DFT results

revTPSS gives Ag3AuAl4O8 in Imm2 (remark: doubtful: it includes the strain energy of another functional's geometry) an enthalpy of mixing ΔH_mix from the P63/mmc end members AgAlO₂ and AuAlO₂ of -7.474 meV atom⁻¹.